First-principles data

MgAl2O4 spinel, nickel-for-aluminum substitution by G0W0@r²SCAN + r²SCAN relaxation energies (remark: less sure for a partly filled d or f shell; the host's gap may be too narrow; not converged with the cell's size; not checked against measurements) → (0/+) level relative to the valence band maximum 2.92 eV
breaking of the Zr-O bond in a cluster model of ZrO2, Zr(OH)3-OZr(OH)3, on reaction with HF2⁻ in the aqueous phase, extra explicit waters: 6, etchant: 1 M, path: new group binds to the metal first by r²SCAN-D4/SMD//B3LYP-D4 (remark: this method missed its lab check; includes the metal's uptake of water; the metal may hold too few waters; forms with a further bridge, which can be much lower, were left out) → ΔG(separated reactants → product complex) at 25 °C -127.9 kJ/mol
bond scission of adsorbed SiH2F that gives SiHF* and H* on iridium (100) by harmonic transition-state theory on optB88-vdW//rev-vdW-DF2 (remark: the same calculation in rev-vdW-DF2 missed its lab check on barriers; no saddle, as the path falls straight to the products; a reactant or product has no intact minimum) → log10 of the site-normalized backward rate constant in s⁻¹ at unit coverages, 300 °C 1.8
adsorbate-free Rh(111) surface, ordered monolayer of the carboxylic acid C13H10O2 (R-COOH → RCOO* + ½ H2, R = biphenyl-4-yl), 2-molecule cell, 4.6 molecules/nm² by optB88-vdW on rev-vdW-DF2 geometries (remark: not checked against measurements; noisy by about 0.05 eV) → substrate work function before coating 5.46 eV